BaSiTeO6 (P312) was studied in DFT-HSE06, where its calculated smallest direct band-gap energy E_g,dir equals 5.65 eV, its density equals 5.17 g/cm³ and its formation energy with respect to competing phases equals 24 meV atom⁻¹.
ordered MgSiAs0.5P1.5 (C2) was studied in DFT-HSE06, where its calculated smallest direct band-gap energy E_g,dir equals 1.92 eV.